Calculated properties

With B3LYP-D4/C-PCM with no outer waters, we obtain for [Zn(C2H2N3)(H2O)5]+ in water (octahedral, singlet, ligand bound by 1 ring N; ligand, in any protonation state: 1,2,4-triazole) an O–H bond length for the most positively charged H of 0.971 Å, a ZPE of 449.0 kJ mol⁻¹ and a zinc coordination number (CN) of 6.